Simulation summary

Compound & Symmetry & Case & Functional & 50% thermal conductivity accumulation frequency [cm⁻¹] & 90% thermal conductivity accumulation frequency [cm⁻¹] \\
\hline
AgZn3(CO3)4 & C2 & at 600 K & DFT-r2SCAN & 52 & 176 \\
CaI2 & P-3m1 & temp. 300 K & r²SCAN+rVV10 & 38 & 78 \\
Mg5BaSi3 & Cmcm & temp. 300 K & DFT-r2SCAN & 59 & 221 \\
Bi2DyO4I & P4/mmm & temp. 300 K & DFT-r2SCAN & 62 & 279 \\
Ir2EuP2 & P3221 & temp. 300 K & DFT-r2SCAN & 47 & 99 \\
BaLiP & P63/mmc & temp. 600 K & r²SCAN+rVV10 & 44 & 172 \\
CoSb2O4 & P42/m & temp. 300 K & r²SCAN+U & 41 & 212 \\
Ba2MgIrO6 & Fm-3m & at 600 K & DFT-r2SCAN & 71 & 177 \\
Sr3Fe2O4Cl2 & I4/mmm & at 600 K & r²SCAN+U & 87 & 361 \\
Ba5As3O12Cl & P63/m & temp. 300 K & DFT-r2SCAN & 31 & 94 \\
PtFeMg2O6 & R3 & temp. 300 K & r²SCAN+U & 70 & 142 \\
AlScBa2Se5 & Cmc21 & temp. 300 K & r²SCAN+rVV10 & 38 & 116 \\
Bi2Sr3 & R-3 & temp. 600 K & r²SCAN+rVV10 & 25 & 66 \\
InMnBiO6 & P-31c & temp. 300 K & r²SCAN+U & 60 & 172 \\
Sr2MgB2O6 & C2/m & temp. 300 K & DFT-r2SCAN & 74 & 262 \\
Au2BaSiSe4 & I222 & temp. 600 K & r²SCAN+rVV10 & 26 & 72 \\
Bi2Sr2O2S3 & C2/m & temp. 300 K & DFT-r2SCAN & 48 & 216 \\
Cr3Mg2YS8 & R-3m & temp. 300 K & DFT-r2SCAN & 54 & 160 \\
LaKP4O12 & P21 & temp. 300 K & DFT-r2SCAN & 42 & 446 \\
ZrS2 & R-3m & at 300 K & r²SCAN+rVV10 & 51 & 149 \\
Mn2BaP2 & I4/mmm & temp. 300 K & DFT-r2SCAN & 62 & 158 \\
Sn7Ti3O20 & Cmmm & temp. 300 K & DFT-r2SCAN & 84 & 186 \\
MgTe6O13 & R-3 & temp. 300 K & DFT-r2SCAN & 33 & 117 \\
IrSc2BiO8 & Cmmm & temp. 600 K & DFT-r2SCAN & 73 & 213 \\
MgPSe2S & C2/m & temp. 600 K & r²SCAN+rVV10 & 41 & 78 \\
SmRbS2 & R-3m & temp. 600 K & r²SCAN+rVV10 & 53 & 108 \\
Zr2O9As2 & C2/m & temp. 300 K & DFT-r2SCAN & 65 & 260 \\
Ca2CN2F2 & P-3m1 & temp. 300 K & DFT-r2SCAN & 115 & 237 \\
ordered CaHf0.5Ti0.5O3 & P21/c & temp. 300 K & DFT-r2SCAN & 75 & 247 \\
PrP5 & P21/m & at 600 K & DFT-r2SCAN & 53 & 140 \\
SnMn2Sr2O8 & C2/m & temp. 600 K & r²SCAN+U & 70 & 209 \\
ZrMnBa2Se5 & Cmc21 & temp. 300 K & r²SCAN+rVV10 & 32 & 91 \\